DFT results

| crystal | space group | system | method | result |
|---|---|---|---|---|
| Ag-Al compound Ag$_{6}$Al | C2/m | (001)-oriented surface, 6.3 Å thick layer | r²SCAN | electron work function 4.09 eV |
| CsKNaP | P-3m1 | neutral K-on-Na antisite, 32-atom cell, from the pure elements | SevenNet-l3i5 (machine-learned potential) | E$_{f}$ 0.36 eV |
| MoSi2-type AlAu$_{2}$ | I4/mmm | $\mathrm{Ge_{Al}}$ defect, 1 of 16 replaced | r²SCAN | DOS within ~0.4 eV of E$_{F}$ 0.232 states/eV per atom |
| A15 AlNb$_{3}$ | Pm-3n | $\mathrm{Ni_{Al}}$ defect, 1 of 8 replaced | SevenNet-0 (machine-learned potential) | substitution energy E$_{sub}$ 0.64 eV |